Computed values

F out-diffusion at the Mo/Si-terminated tetragonal MoSi₂(110) surface, the most weakly bound atom of an adsorbed layer of 5.6 F atoms/nm² (3 per cell), with the others left on the surface, from its most stable site 2.15 to 4.3 Å deep to that on the surface by r²SCAN+rVV10 on rescaled rev-vdW-DF2 geometries (remark: not checked against measurements; run without spin, though it may be magnetic; metastable, as a structure with a displaced host atom lies over 1 eV lower; a lower route may have been missed; the saddle leads to a state with a displaced host atom; not the effective barrier, as the route passes a lower minimum that would trap the atom) → transition-state energy relative to the initial state, excluding zero-point energy 0.20 eV